DFT results

Crystal	Symmetry	Theory	Mean Sr-site bond distance (CN = 6) [Å]
SrBrI	C2/m	r²SCAN+rVV10	3.167